Computed values

RPA@r2SCAN gives K2Ba2AsP in P-4m2 a ΔE<sub>mix</sub> vs. F-43m KBaP and F-43m KBaAs of 0.596 meV atom⁻¹.

DFT-r2SCAN gives GaVO<sub>4</sub> in I4<sub>1</sub>/a a m<sub>e</sub>* of 1.90 m_0.